crystal; symmetry; method; remark; highest-frequency Γ mode without LO–TO splitting [cm-1]
In2SSe2; P-6m2; MACE-MPA-0 (machine-learned potential); without LO-TO splitting; 333